First-principles data

Q: What does r²SCAN give for orthorhombic InWO4 (Cmmm)?
A: The shear modulus is 90 GPa and the E is 238 GPa.